Calculated properties

According to r²SCAN, orthorhombic Mg2La3Cd in Amm2, orthorhombic (remark: doubtful: the cell and its end members may not have kept one structure) has an alloy formation enthalpy from the I4/mmm parent compounds MgLa2 and MgCd2 of -65.73 meV/atom.